{"formula": "free-standing (101) slab of tetragonal (P42/nmc) Hf0.5Zr0.5O2 with 6 cation layers", "case": "indexed on a 3.6 × 3.6 × 5.2 Å cell, Hf and Zr in alternate planes, bare, doped with 1 N for O and 1 F for O per 45 Å² cell, dopants in the second cation layer", "xc": "r2SCAN+rVV10", "remark": "not checked against measurements; the doped film is only metastable", "shortest d(F–N) [angstrom]": 2.74, "bond-vector change averaged over bonds far from the dopants [angstrom]": 0.07}